Relaxed structures from a DFT study of Pt at the Σ7 (21-30)[0001] symmetric tilt grain boundary in hcp Ru

They can include metastable forms and reference structures, such as a clean host or a free molecule. Learned potentials proposed many of the starting structures, and made any amorphous part.

A periodic cell (PtRu107), relaxed in r2SCAN with the first 16 atoms held:
108
Lattice="4.2623 7.1544 0 -4.2623 7.1544 0 0 0 24.4834" pbc="T T T"
Ru 1.066 2.713 0.559
Ru -1.065 4.311 0.594
Ru 1.066 9.867 0.559
Ru -1.065 11.465 0.594
Ru -3.196 7.284 0.99
Ru 1.066 7.285 0.99
Ru -1.065 8.839 1.774
Ru 3.197 8.84 1.774
Ru 1.066 2.329 22.514
Ru 1.066 9.484 22.514
Ru -1.065 6.449 23.426
Ru 3.197 6.448 23.426
Ru 1.066 4.989 23.677
Ru 1.066 12.144 23.677
Ru -1.065 8.812 23.876
Ru 3.197 8.812 23.876
Ru 1.066 4.815 2.067
Ru 1.066 11.969 2.067
Ru -1.065 6.302 2.337
Ru 3.197 6.302 2.338
Ru 1.066 2.237 3.127
Ru 1.066 9.391 3.127
Ru -1.065 3.785 3.3
Ru -1.065 10.939 3.3
Ru -3.196 6.848 3.83
Ru 1.066 6.848 3.83
Ru -1.065 8.365 4.286
Ru 3.198 8.365 4.285
Ru 1.067 4.296 4.771
Ru 1.066 11.451 4.771
Ru -1.065 5.837 5.031
Ru 3.198 5.838 5.032
Ru -3.196 8.884 5.736
Ru 1.066 8.883 5.736
Ru -1.065 3.264 5.981
Ru -1.065 10.418 5.983
Ru -3.196 6.349 6.515
Ru 1.065 6.349 6.515
Ru -1.065 7.872 6.921
Ru 3.197 7.873 6.919
Ru 1.066 3.794 7.439
Ru 1.066 10.949 7.439
Ru -1.065 5.325 7.668
Ru -1.065 12.48 7.67
Ru -3.194 8.401 8.395
Ru 1.063 8.401 8.395
Ru -1.065 2.776 8.668
Ru -1.065 9.932 8.671
Ru -3.195 5.843 9.105
Ru 1.066 5.843 9.105
Ru 3.197 7.359 9.541
Ru -1.065 7.361 9.553
Ru 1.07 3.274 10.145
Ru 1.062 10.428 10.145
Ru -1.065 4.823 10.267
Ru -1.065 11.984 10.275
Ru -3.194 7.884 11.163
Ru 1.064 7.884 11.162
Ru -1.066 2.238 11.374
Ru -1.065 9.352 11.424
Ru -3.195 5.502 11.633
Ru 1.063 5.502 11.633
Ru 1.06 2.855 12.835
Ru -1.065 4.455 12.803
Ru 1.072 10.01 12.834
Ru -1.065 11.594 12.814
Pt 3.197 7.091 13.035
Ru -1.066 7.034 13.212
Ru -3.177 5.486 14.021
Ru 1.046 5.486 14.021
Ru -1.065 2.356 14.337
Ru -1.065 9.501 14.314
Ru -3.186 8.005 14.587
Ru 1.055 8.005 14.587
Ru -1.065 4.915 15.377
Ru -1.065 12.077 15.381
Ru 1.065 3.38 15.55
Ru 1.067 10.534 15.55
Ru -1.065 7.469 16.079
Ru 3.197 7.458 16.121
Ru -3.192 5.947 16.538
Ru 1.063 5.947 16.538
Ru -1.065 2.865 17.018
Ru -1.065 10.03 17.011
Ru -3.19 8.482 17.277
Ru 1.061 8.482 17.277
Ru -1.065 5.433 17.989
Ru 3.197 5.431 17.994
Ru 1.065 3.898 18.236
Ru 1.068 11.053 18.236
Ru 3.197 7.967 18.746
Ru -1.066 7.967 18.761
Ru -3.193 6.443 19.17
Ru 1.063 6.443 19.17
Ru -1.065 3.369 19.694
Ru -1.066 10.521 19.692
Ru 1.065 1.835 19.913
Ru 1.067 8.99 19.913
Ru -1.065 5.915 20.645
Ru 3.197 5.915 20.645
Ru 1.067 4.387 20.92
Ru 1.065 11.542 20.92
Ru -1.065 8.476 21.349
Ru 3.198 8.474 21.35
Ru -3.197 6.959 21.799
Ru 1.066 6.96 21.799
Ru -1.065 3.902 22.402
Ru -1.065 11.057 22.401

A periodic cell (PtRu107), relaxed in r2SCAN with the first 16 atoms held:
108
Lattice="4.2623 7.1544 0 -4.2623 7.1544 0 0 0 24.4834" pbc="T T T"
Ru 1.066 2.713 0.559
Ru -1.065 4.311 0.594
Ru 1.066 9.867 0.559
Ru -1.065 11.465 0.594
Ru -3.196 7.284 0.99
Ru 1.066 7.285 0.99
Ru -1.065 8.839 1.774
Ru 3.197 8.84 1.774
Ru 1.066 2.329 22.514
Ru 1.066 9.484 22.514
Ru -1.065 6.449 23.426
Ru 3.197 6.448 23.426
Ru 1.066 4.989 23.677
Ru 1.066 12.144 23.677
Ru -1.065 8.812 23.876
Ru 3.197 8.812 23.876
Ru 1.066 4.812 2.069
Ru 1.066 11.966 2.069
Ru -1.065 6.299 2.34
Ru 3.197 6.299 2.34
Ru 1.067 2.226 3.128
Ru 1.066 9.38 3.129
Ru -1.065 3.778 3.298
Ru -1.065 10.933 3.297
Ru -3.198 6.838 3.833
Ru 1.068 6.838 3.833
Ru -1.065 8.353 4.301
Ru 3.198 8.354 4.287
Ru 1.067 4.285 4.772
Ru 1.065 11.439 4.772
Ru -1.064 5.825 5.027
Ru 3.198 5.827 5.032
Ru -3.201 8.873 5.739
Ru 1.072 8.873 5.739
Ru -1.064 3.258 5.996
Ru -1.065 10.404 5.991
Ru -3.198 6.333 6.51
Ru 1.068 6.333 6.51
Ru -1.065 7.859 6.887
Ru 3.197 7.858 6.917
Ru 1.066 3.782 7.446
Ru 1.066 10.936 7.446
Ru -1.064 5.306 7.668
Ru -1.065 12.454 7.669
Ru -3.221 8.384 8.389
Ru 1.092 8.384 8.39
Ru -1.065 2.755 8.673
Ru -1.065 9.914 8.657
Ru -3.22 5.815 9.098
Ru 1.092 5.815 9.098
Ru 3.198 7.349 9.583
Pt -1.065 7.353 9.619
Ru 1.071 3.236 10.163
Ru 1.063 10.391 10.163
Ru -1.065 4.786 10.267
Ru -1.065 11.96 10.274
Ru -3.218 7.891 11.252
Ru 1.089 7.891 11.252
Ru -1.065 2.192 11.455
Ru -1.064 9.348 11.481
Ru -3.2 5.505 11.625
Ru 1.068 5.505 11.625
Ru -1.065 4.476 12.804
Ru -1.065 11.624 12.806
Ru 1.062 2.887 12.851
Ru 1.071 10.041 12.851
Ru 3.197 7.057 13.23
Ru -1.065 7.049 13.256
Ru -3.195 5.493 14.017
Ru 1.066 5.492 14.017
Ru -1.064 2.373 14.319
Ru -1.064 9.523 14.312
Ru -3.2 8.034 14.582
Ru 1.07 8.034 14.582
Ru -1.065 4.943 15.375
Ru -1.065 12.099 15.376
Ru 1.067 3.397 15.552
Ru 1.066 10.551 15.552
Ru -1.064 7.488 16.073
Ru 3.198 7.485 16.076
Ru -3.196 5.968 16.53
Ru 1.067 5.968 16.53
Ru -1.065 2.883 17.023
Ru -1.065 10.037 17.023
Ru -3.195 8.494 17.278
Ru 1.066 8.494 17.278
Ru -1.065 5.447 17.985
Ru 3.198 5.447 17.985
Ru 1.067 3.913 18.235
Ru 1.067 11.068 18.235
Ru -1.065 7.98 18.759
Ru 3.197 7.981 18.758
Ru -3.196 6.456 19.169
Ru 1.066 6.456 19.169
Ru -1.065 3.38 19.689
Ru -1.065 10.534 19.689
Ru 1.067 1.848 19.913
Ru 1.066 9.003 19.913
Ru -1.065 5.922 20.645
Ru 3.197 5.922 20.645
Ru 1.066 4.393 20.92
Ru 1.066 11.548 20.92
Ru -1.064 8.483 21.348
Ru 3.198 8.482 21.347
Ru -3.196 6.964 21.798
Ru 1.066 6.964 21.798
Ru -1.064 3.904 22.402
Ru -1.065 11.059 22.402

A periodic cell (PtRu107), relaxed in r2SCAN with the first 16 atoms held:
108
Lattice="4.2623 7.1544 0 -4.2623 7.1544 0 0 0 24.4834" pbc="T T T"
Ru 1.066 2.713 0.559
Ru -1.065 4.311 0.594
Ru 1.066 9.867 0.559
Ru -1.065 11.465 0.594
Ru -3.196 7.284 0.99
Ru 1.066 7.285 0.99
Ru -1.065 8.839 1.774
Ru 3.197 8.84 1.774
Ru 1.066 2.329 22.514
Ru 1.066 9.484 22.514
Ru -1.065 6.449 23.426
Ru 3.197 6.448 23.426
Ru 1.066 4.989 23.677
Ru 1.066 12.144 23.677
Ru -1.065 8.812 23.876
Ru 3.197 8.812 23.876
Ru 1.066 4.812 2.07
Ru 1.066 11.966 2.069
Ru -1.065 6.3 2.34
Ru 3.196 6.3 2.34
Ru 1.066 2.231 3.126
Ru 1.066 9.385 3.127
Ru -1.065 3.78 3.3
Ru -1.066 10.934 3.3
Ru -3.196 6.841 3.833
Ru 1.066 6.843 3.832
Ru -1.066 8.36 4.287
Ru 3.199 8.36 4.287
Ru 1.066 4.287 4.771
Ru 1.066 11.442 4.771
Ru -1.064 5.829 5.031
Ru 3.197 5.829 5.031
Ru -3.196 8.871 5.749
Ru 1.066 8.872 5.739
Ru -1.068 3.255 5.987
Ru -1.062 10.41 5.987
Ru -3.197 6.338 6.51
Ru 1.065 6.335 6.515
Ru -1.062 7.858 6.917
Ru 3.194 7.858 6.918
Ru 1.066 3.785 7.44
Ru 1.066 10.942 7.449
Ru -1.067 5.313 7.673
Ru -1.063 12.468 7.672
Ru -3.196 8.389 8.371
Ru 1.066 8.383 8.388
Ru -1.065 2.76 8.667
Ru -1.065 9.914 8.667
Ru -3.196 5.839 9.115
Ru 1.067 5.82 9.106
Ru -1.041 7.347 9.558
Ru 3.174 7.347 9.558
Ru 1.067 3.259 10.149
Ru 1.066 10.405 10.142
Ru -1.059 4.802 10.266
Ru -1.072 11.957 10.267
Pt -3.196 7.875 11.213
Ru 1.066 7.881 11.206
Ru -1.094 2.22 11.428
Ru -1.037 9.375 11.429
Ru -3.197 5.414 11.627
Ru 1.065 5.508 11.633
Ru 1.066 2.882 12.85
Ru -1.06 4.467 12.813
Ru 1.066 10.036 12.837
Ru -1.071 11.621 12.813
Ru -1.049 7.048 13.221
Ru 3.179 7.048 13.221
Ru -3.196 5.502 14.012
Ru 1.066 5.48 14.017
Ru -1.067 2.362 14.317
Ru -1.062 9.516 14.317
Ru -3.197 8.027 14.592
Ru 1.066 8.024 14.585
Ru -1.067 4.937 15.377
Ru -1.063 12.091 15.377
Ru 1.066 10.549 15.547
Ru 1.066 3.391 15.553
Ru -1.063 7.48 16.077
Ru 3.196 7.48 16.077
Ru -3.196 5.964 16.534
Ru 1.066 5.962 16.53
Ru -1.066 2.879 17.02
Ru -1.064 10.033 17.02
Ru -3.196 8.489 17.274
Ru 1.066 8.489 17.277
Ru -1.064 5.442 17.987
Ru 3.197 5.442 17.987
Ru 1.066 3.908 18.235
Ru 1.066 11.064 18.235
Ru -1.066 7.976 18.758
Ru 3.197 7.976 18.758
Ru -3.196 6.452 19.168
Ru 1.066 6.452 19.169
Ru -1.065 3.377 19.689
Ru -1.066 10.531 19.689
Ru 1.066 1.845 19.912
Ru 1.066 8.999 19.912
Ru -1.065 5.92 20.645
Ru 3.197 5.92 20.645
Ru 1.066 4.391 20.92
Ru 1.066 11.546 20.92
Ru -1.065 8.48 21.347
Ru 3.198 8.48 21.347
Ru -3.196 6.963 21.798
Ru 1.066 6.963 21.798
Ru -1.065 3.904 22.403
Ru -1.065 11.058 22.403

A periodic cell (PtRu107), relaxed in r2SCAN with the first 16 atoms held:
108
Lattice="4.2623 7.1544 0 -4.2623 7.1544 0 0 0 24.4834" pbc="T T T"
Ru 1.066 2.713 0.559
Ru -1.065 4.311 0.594
Ru 1.066 9.867 0.559
Ru -1.065 11.465 0.594
Ru -3.196 7.284 0.99
Ru 1.066 7.285 0.99
Ru -1.065 8.839 1.774
Ru 3.197 8.84 1.774
Ru 1.066 2.329 22.514
Ru 1.066 9.484 22.514
Ru -1.065 6.449 23.426
Ru 3.197 6.448 23.426
Ru 1.066 4.989 23.677
Ru 1.066 12.144 23.677
Ru -1.065 8.812 23.876
Ru 3.197 8.812 23.876
Ru 1.066 4.817 2.064
Ru 1.066 11.97 2.066
Ru -1.065 6.302 2.337
Ru 3.196 6.302 2.337
Ru 1.066 2.241 3.127
Ru 1.066 9.394 3.127
Ru -1.065 3.788 3.298
Ru -1.067 10.943 3.298
Ru 1.066 6.849 3.827
Ru -3.196 6.851 3.826
Ru -1.066 8.369 4.285
Ru 3.198 8.369 4.285
Ru 1.066 4.296 4.779
Ru 1.066 11.451 4.77
Ru -1.066 5.842 5.029
Ru 3.199 5.842 5.029
Ru -3.196 8.889 5.738
Ru 1.066 8.887 5.737
Ru -1.068 3.267 5.988
Ru -1.062 10.422 5.988
Ru -3.197 6.359 6.516
Ru 1.065 6.353 6.508
Ru -1.065 7.875 6.916
Ru 3.196 7.875 6.916
Ru 1.065 3.804 7.43
Ru 1.065 10.956 7.435
Ru -1.068 5.332 7.664
Ru -1.063 12.487 7.664
Ru -3.197 8.398 8.374
Ru 1.066 8.4 8.389
Ru -1.098 2.784 8.659
Ru -1.033 9.939 8.659
Ru -3.196 5.857 9.103
Ru 1.066 5.867 9.1
Ru -1.064 7.365 9.545
Ru 3.195 7.365 9.545
Pt 1.065 3.25 10.169
Ru 1.066 10.401 10.175
Ru -1.094 4.85 10.274
Ru -1.037 12.004 10.274
Ru -3.197 7.836 11.175
Ru 1.066 7.854 11.203
Ru -1.087 2.133 11.466
Ru -1.045 9.287 11.466
Ru -3.198 5.502 11.641
Ru 1.064 5.508 11.636
Ru -1.065 4.424 12.801
Ru 1.065 9.987 12.85
Ru -1.067 11.578 12.801
Ru 1.066 2.814 12.861
Ru -1.058 7.008 13.248
Ru 3.186 7.008 13.248
Ru 1.065 5.448 14.015
Ru -3.197 5.454 14.022
Ru -1.068 2.327 14.319
Ru -1.063 9.481 14.319
Ru -3.198 7.994 14.595
Ru 1.065 7.994 14.595
Ru -1.066 4.911 15.371
Ru -1.066 12.065 15.371
Ru 1.065 3.358 15.546
Ru 1.065 10.515 15.551
Ru -1.065 7.452 16.084
Ru 3.197 7.452 16.084
Ru -3.197 5.936 16.534
Ru 1.066 5.936 16.529
Ru -1.065 2.855 17.024
Ru -1.066 10.009 17.024
Ru -3.197 8.465 17.281
Ru 1.066 8.465 17.281
Ru -1.065 5.424 17.985
Ru 3.196 5.424 17.986
Ru 1.066 3.89 18.236
Ru 1.066 11.045 18.236
Ru -1.066 7.96 18.763
Ru 3.196 7.96 18.763
Ru -3.197 6.437 19.168
Ru 1.066 6.438 19.167
Ru -1.066 3.362 19.69
Ru -1.066 10.516 19.69
Ru 1.066 1.832 19.915
Ru 1.066 8.986 19.915
Ru -1.066 5.91 20.643
Ru 3.197 5.91 20.643
Ru 1.066 4.381 20.918
Ru 1.066 11.536 20.918
Ru -1.065 8.47 21.35
Ru 3.197 8.47 21.35
Ru -3.197 6.955 21.798
Ru 1.066 6.955 21.798
Ru -1.065 3.901 22.403
Ru -1.065 11.055 22.403

A periodic cell (PtRu107), relaxed in r2SCAN with the first 16 atoms held:
108
Lattice="4.2623 7.1544 0 -4.2623 7.1544 0 0 0 24.4834" pbc="T T T"
Ru 1.066 2.713 0.559
Ru -1.065 4.311 0.594
Ru 1.066 9.867 0.559
Ru -1.065 11.465 0.594
Ru -3.196 7.284 0.99
Ru 1.066 7.285 0.99
Ru -1.065 8.839 1.774
Ru 3.197 8.84 1.774
Ru 1.066 2.329 22.514
Ru 1.066 9.484 22.514
Ru -1.065 6.449 23.426
Ru 3.197 6.448 23.426
Ru 1.066 4.989 23.677
Ru 1.066 12.144 23.677
Ru -1.065 8.812 23.876
Ru 3.197 8.812 23.876
Ru 1.066 4.813 2.068
Ru 1.066 11.968 2.068
Ru -1.066 6.301 2.338
Ru 3.197 6.302 2.338
Ru 1.066 2.236 3.127
Ru 1.066 9.39 3.126
Ru -1.066 3.784 3.298
Ru -1.065 10.938 3.298
Ru -3.196 6.847 3.83
Ru 1.066 6.847 3.831
Ru -1.064 8.364 4.283
Ru 3.197 8.364 4.283
Ru 1.066 4.296 4.767
Ru 1.066 11.45 4.769
Ru -1.064 5.836 5.03
Ru 3.197 5.836 5.03
Ru -3.196 8.88 5.733
Ru 1.066 8.88 5.735
Ru -1.064 3.261 5.982
Ru -1.066 10.416 5.981
Ru -3.197 6.345 6.509
Ru 1.066 6.344 6.513
Ru -1.066 7.868 6.914
Ru 3.198 7.868 6.913
Ru 1.066 3.787 7.447
Ru 1.066 10.942 7.439
Ru -1.066 5.322 7.667
Ru -1.064 12.476 7.667
Ru -3.197 8.399 8.39
Ru 1.066 8.398 8.386
Ru -1.068 2.772 8.667
Ru -1.062 9.926 8.667
Ru -3.196 5.845 9.102
Ru 1.066 5.836 9.106
Ru -1.06 7.35 9.536
Ru 3.192 7.35 9.536
Ru 1.067 3.275 10.12
Ru 1.066 10.413 10.139
Ru -1.07 4.825 10.27
Ru -1.06 11.98 10.27
Ru -3.197 7.853 11.129
Ru 1.066 7.856 11.165
Ru -1.093 2.174 11.397
Ru -1.037 9.328 11.397
Ru -3.197 5.509 11.635
Ru 1.066 5.502 11.646
Pt 1.066 2.837 12.824
Ru -1.111 4.449 12.803
Ru 1.066 9.986 12.832
Ru -1.02 11.603 12.803
Ru -1.061 7.03 13.238
Ru 3.192 7.029 13.239
Ru -3.196 5.474 14.02
Ru 1.066 5.475 14.015
Ru -1.089 2.346 14.334
Ru -1.04 9.501 14.334
Ru -3.197 7.997 14.628
Ru 1.066 8 14.594
Ru -1.069 4.926 15.377
Ru -1.061 12.08 15.376
Ru 1.066 3.386 15.574
Ru 1.066 10.531 15.563
Ru -1.06 7.465 16.09
Ru 3.192 7.465 16.091
Ru 1.066 5.949 16.535
Ru -3.196 5.962 16.53
Ru -1.068 2.867 17.023
Ru -1.061 10.022 17.023
Ru -3.196 8.481 17.283
Ru 1.066 8.479 17.285
Ru -1.067 5.434 17.988
Ru 3.2 5.434 17.988
Ru 1.066 3.897 18.227
Ru 1.066 11.05 18.235
Ru -1.066 7.968 18.766
Ru 3.197 7.968 18.766
Ru -3.196 6.444 19.175
Ru 1.066 6.444 19.171
Ru -1.064 3.371 19.692
Ru -1.067 10.526 19.692
Ru 1.066 1.839 19.917
Ru 1.066 8.994 19.916
Ru -1.065 5.915 20.646
Ru 3.196 5.915 20.646
Ru 1.066 4.389 20.926
Ru 1.066 11.543 20.923
Ru -1.064 8.476 21.351
Ru 3.197 8.476 21.351
Ru -3.197 6.96 21.799
Ru 1.066 6.96 21.799
Ru -1.065 3.901 22.405
Ru -1.064 11.056 22.405

A periodic cell (PtRu107), relaxed in r2SCAN with the first 16 atoms held:
108
Lattice="4.2623 7.1544 0 -4.2623 7.1544 0 0 0 24.4834" pbc="T T T"
Ru 1.066 2.713 0.559
Ru -1.065 4.311 0.594
Ru 1.066 9.867 0.559
Ru -1.065 11.465 0.594
Ru -3.196 7.284 0.99
Ru 1.066 7.285 0.99
Ru -1.065 8.839 1.774
Ru 3.197 8.84 1.774
Ru 1.066 2.329 22.514
Ru 1.066 9.484 22.514
Ru -1.065 6.449 23.426
Ru 3.197 6.448 23.426
Ru 1.066 4.989 23.677
Ru 1.066 12.144 23.677
Ru -1.065 8.812 23.876
Ru 3.197 8.812 23.876
Ru 1.066 4.816 2.066
Ru 1.067 11.97 2.066
Ru -1.065 6.301 2.336
Ru 3.197 6.301 2.336
Ru 1.067 2.236 3.126
Ru 1.065 9.39 3.126
Ru -1.065 3.786 3.297
Ru -1.065 10.94 3.295
Ru -3.195 6.847 3.828
Ru 1.066 6.847 3.828
Ru -1.065 8.366 4.284
Ru 3.198 8.364 4.282
Ru 1.067 4.294 4.771
Ru 1.066 11.448 4.771
Ru -1.065 5.837 5.029
Ru 3.198 5.837 5.029
Ru -3.196 8.88 5.734
Ru 1.067 8.88 5.734
Ru -1.065 3.258 5.98
Ru -1.065 10.412 5.993
Ru -3.197 6.348 6.509
Ru 1.066 6.348 6.509
Ru -1.065 7.869 6.915
Ru 3.198 7.87 6.914
Ru 1.063 3.791 7.434
Ru 1.069 10.945 7.434
Ru -1.065 5.326 7.667
Ru -1.065 12.479 7.662
Ru -3.198 8.4 8.39
Ru 1.068 8.4 8.39
Ru -1.065 2.775 8.667
Ru -1.065 9.939 8.653
Ru -3.193 5.835 9.099
Ru 1.065 5.835 9.099
Ru -1.065 7.335 9.527
Ru 3.197 7.34 9.533
Ru 1.044 3.262 10.147
Ru 1.09 10.416 10.147
Ru -1.065 4.821 10.271
Ru -1.065 11.987 10.271
Ru -3.243 7.834 11.149
Ru 1.113 7.834 11.15
Ru -1.065 2.177 11.416
Pt -1.065 9.28 11.437
Ru -3.196 5.501 11.635
Ru 1.064 5.502 11.635
Ru 1.038 2.837 12.846
Ru -1.065 4.44 12.802
Ru 1.094 9.992 12.846
Ru -1.065 11.599 12.796
Ru -1.066 6.993 13.307
Ru 3.196 7.011 13.265
Ru -3.198 5.46 14.02
Ru 1.069 5.46 14.02
Ru -1.065 2.353 14.33
Ru -1.064 9.512 14.333
Ru -3.197 8.008 14.607
Ru 1.067 8.008 14.607
Ru -1.065 4.933 15.369
Ru -1.065 12.083 15.372
Ru 1.064 3.379 15.556
Ru 1.068 10.533 15.556
Ru -1.064 7.469 16.093
Ru 3.198 7.469 16.086
Ru -3.196 5.953 16.534
Ru 1.067 5.952 16.534
Ru -1.065 2.864 17.025
Ru -1.065 10.017 17.016
Ru -3.196 8.477 17.283
Ru 1.067 8.477 17.283
Ru -1.065 5.434 17.987
Ru 3.197 5.434 17.986
Ru 1.067 3.898 18.235
Ru 1.066 11.053 18.235
Ru -1.065 7.969 18.767
Ru 3.197 7.969 18.765
Ru -3.196 6.445 19.171
Ru 1.067 6.446 19.17
Ru -1.065 3.372 19.692
Ru -1.065 10.526 19.694
Ru 1.066 1.841 19.917
Ru 1.066 8.995 19.917
Ru -1.065 5.916 20.645
Ru 3.197 5.915 20.645
Ru 1.066 4.388 20.921
Ru 1.066 11.542 20.921
Ru -1.064 8.475 21.35
Ru 3.198 8.475 21.35
Ru -3.196 6.959 21.8
Ru 1.066 6.959 21.8
Ru -1.065 3.902 22.404
Ru -1.065 11.057 22.403

A periodic cell (PtRu107), relaxed in r2SCAN with the first 16 atoms held:
108
Lattice="4.2623 7.1544 0 -4.2623 7.1544 0 0 0 24.4834" pbc="T T T"
Ru 1.066 2.713 0.559
Ru -1.065 4.311 0.594
Ru 1.066 9.867 0.559
Ru -1.065 11.465 0.594
Ru -3.196 7.284 0.99
Ru 1.066 7.285 0.99
Ru -1.065 8.839 1.774
Ru 3.197 8.84 1.774
Ru 1.066 2.329 22.514
Ru 1.066 9.484 22.514
Ru -1.065 6.449 23.426
Ru 3.197 6.448 23.426
Ru 1.066 4.989 23.677
Ru 1.066 12.144 23.677
Ru -1.065 8.812 23.876
Ru 3.197 8.812 23.876
Ru 1.066 4.815 2.067
Ru 1.067 11.969 2.068
Ru -1.065 6.301 2.337
Ru 3.197 6.301 2.337
Ru 1.066 2.236 3.128
Ru 1.066 9.39 3.128
Ru -1.065 3.784 3.3
Ru -1.065 10.939 3.3
Ru -3.196 6.847 3.829
Ru 1.067 6.847 3.83
Ru -1.065 8.365 4.287
Ru 3.198 8.365 4.287
Ru 1.067 4.294 4.772
Ru 1.066 11.448 4.772
Ru -1.066 5.836 5.03
Ru 3.199 5.836 5.029
Ru -3.196 8.88 5.739
Ru 1.067 8.882 5.739
Ru -1.065 3.261 5.987
Ru -1.064 10.416 5.987
Ru -3.196 6.347 6.513
Ru 1.066 6.348 6.505
Ru -1.064 7.869 6.923
Ru 3.197 7.87 6.923
Ru 1.066 3.795 7.438
Ru 1.066 10.948 7.442
Ru -1.064 5.324 7.666
Ru -1.065 12.479 7.666
Ru -3.196 8.4 8.398
Ru 1.066 8.399 8.398
Ru -1.065 2.774 8.669
Ru -1.064 9.928 8.669
Ru -3.195 5.842 9.101
Ru 1.067 5.837 9.097
Ru -1.068 7.361 9.564
Ru 3.201 7.361 9.564
Ru 1.067 10.421 10.149
Ru 1.067 3.262 10.151
Ru -1.067 4.828 10.264
Ru -1.062 11.982 10.264
Ru -3.195 7.91 11.209
Ru 1.067 7.884 11.183
Ru -1.067 2.199 11.431
Ru -1.062 9.354 11.431
Ru -3.197 5.521 11.629
Ru 1.066 5.506 11.588
Ru 1.067 2.898 12.824
Ru -1.091 4.478 12.798
Ru 1.067 10.04 12.826
Ru -1.038 11.633 12.799
Ru -1.108 7.081 13.178
Ru 3.238 7.081 13.179
Ru -3.196 5.496 14.018
Pt 1.066 5.521 14.027
Ru -1.063 2.371 14.304
Ru -1.066 9.526 14.304
Ru -3.196 8.045 14.554
Ru 1.066 8.065 14.557
Ru -1.088 4.921 15.395
Ru -1.042 12.076 15.394
Ru 1.066 3.362 15.573
Ru 1.066 10.531 15.553
Ru -1.064 7.479 16.06
Ru 3.197 7.479 16.059
Ru -3.196 5.968 16.539
Ru 1.067 5.954 16.565
Ru -1.068 2.871 17.021
Ru -1.061 10.025 17.021
Ru -3.196 8.496 17.263
Ru 1.066 8.485 17.27
Ru -1.07 5.442 17.991
Ru 3.203 5.442 17.991
Ru 1.067 3.907 18.233
Ru 1.067 11.059 18.23
Ru -1.067 7.97 18.755
Ru 3.198 7.97 18.755
Ru -3.196 6.442 19.177
Ru 1.066 6.442 19.171
Ru -1.065 3.372 19.689
Ru -1.065 10.526 19.689
Ru 1.066 1.839 19.912
Ru 1.066 8.993 19.912
Ru -1.064 5.917 20.648
Ru 3.196 5.916 20.648
Ru 1.066 4.388 20.922
Ru 1.066 11.543 20.921
Ru -1.064 8.478 21.346
Ru 3.197 8.478 21.346
Ru -3.196 6.961 21.798
Ru 1.066 6.963 21.802
Ru -1.065 3.903 22.404
Ru -1.065 11.057 22.404

A slab (PtRu107, net moment 4.6 μB), relaxed in r2SCAN with the first 16 atoms held:
108
Lattice="4.2623 7.1544 0 -4.2623 7.1544 0 0 0 36.46" pbc="T T F"
Ru 1.067 2.347 16.278
Ru 1.067 9.502 16.278
Ru -1.064 6.462 17.182
Ru 3.198 6.462 17.182
Ru 1.067 4.999 17.436
Ru 1.067 12.153 17.436
Ru -1.064 8.826 17.639
Ru 3.198 8.826 17.639
Ru 1.067 2.718 18.807
Ru -1.064 4.32 18.838
Ru 1.067 9.873 18.807
Ru -1.064 11.473 18.838
Ru -3.195 7.293 19.244
Ru 1.067 7.293 19.244
Ru -1.064 8.841 20.022
Ru 3.198 8.842 20.022
Ru -1.064 4.442 6.503
Ru -1.064 11.597 6.503
Ru 1.067 2.882 6.756
Ru 1.067 10.037 6.756
Ru -1.064 6.93 7.322
Ru 3.198 6.93 7.322
Ru -3.195 5.443 7.58
Ru 1.067 5.443 7.58
Ru -1.064 2.341 8.142
Ru -1.064 9.495 8.142
Ru -3.195 8.003 8.432
Ru 1.067 8.003 8.432
Ru -1.064 4.934 9.027
Ru -1.064 12.088 9.027
Ru 1.067 3.41 9.303
Ru 1.067 10.565 9.303
Ru -1.064 7.469 9.898
Ru 3.198 7.469 9.898
Ru -3.195 5.951 10.221
Ru 1.067 5.951 10.221
Ru -1.064 2.875 10.798
Ru -1.064 10.03 10.798
Ru -3.195 8.494 11.066
Ru 1.067 8.494 11.066
Ru -1.064 5.438 11.723
Ru 3.198 5.438 11.723
Ru 1.067 3.908 11.99
Ru 1.067 11.062 11.99
Ru -1.064 7.978 12.537
Ru 3.198 7.978 12.537
Ru -3.195 6.455 12.91
Ru 1.067 6.455 12.91
Ru -1.064 3.386 13.449
Ru -1.064 10.541 13.449
Ru 1.067 1.854 13.682
Ru 1.067 9.008 13.682
Ru -1.064 5.928 14.39
Ru 3.198 5.928 14.39
Ru 1.067 4.403 14.683
Ru 1.067 11.557 14.683
Ru -1.064 8.488 15.116
Ru 3.198 8.488 15.116
Ru -3.195 6.971 15.552
Ru 1.067 6.971 15.552
Ru -1.064 3.916 16.167
Ru -1.064 11.07 16.168
Ru 1.067 4.816 20.316
Ru 1.067 11.97 20.316
Ru -1.064 6.302 20.597
Ru 3.198 6.302 20.597
Ru 1.067 2.236 21.374
Ru 1.066 9.391 21.374
Ru -1.064 3.786 21.545
Ru -1.064 10.94 21.543
Ru -3.195 6.846 22.091
Ru 1.067 6.846 22.091
Ru -1.064 8.365 22.531
Ru 3.198 8.362 22.53
Ru 1.068 4.294 23.027
Ru 1.065 11.449 23.027
Ru -1.064 5.834 23.302
Ru 3.198 5.835 23.3
Ru -3.197 8.876 23.979
Ru 1.068 8.876 23.979
Ru -1.064 3.263 24.223
Ru -1.064 10.416 24.248
Ru -3.196 6.34 24.776
Ru 1.068 6.34 24.776
Ru -1.064 7.859 25.15
Ru 3.198 7.859 25.155
Ru 1.06 3.784 25.695
Ru 1.074 10.939 25.695
Ru -1.064 5.316 25.97
Ru -1.064 12.465 25.956
Ru -3.194 8.408 26.613
Ru 1.065 8.408 26.613
Ru -1.064 2.783 26.902
Ru -1.064 9.95 26.886
Ru -3.193 5.825 27.436
Ru 1.064 5.825 27.436
Ru -1.064 7.32 27.783
Ru 3.198 7.325 27.8
Ru 1.044 3.299 28.341
Ru 1.09 10.454 28.341
Ru -1.064 4.806 28.646
Ru -1.064 11.972 28.634
Ru -3.204 7.703 29.2
Ru 1.076 7.703 29.2
Ru -1.064 2.206 29.44
Pt -1.064 9.369 29.491
Ru -3.215 5.486 29.951
Ru 1.086 5.486 29.951
